Simulation summary

Within r²SCAN, static, by perturbation theory, Li2ZnSiS4 (Pmn21) is found to have a powder-averaged static SHG coefficient of 2.95 pm/V and a maximum co-polarised NLO coefficient d in the static limit of 5.73 pm/V.
Within r²SCAN, static, by perturbation theory, TiBeK2O4 (P21, #4) is found to have a powder-averaged static SHG coefficient of 3.52 pm/V and a maximum co-polarised NLO coefficient d in the static limit of 4.81 pm/V.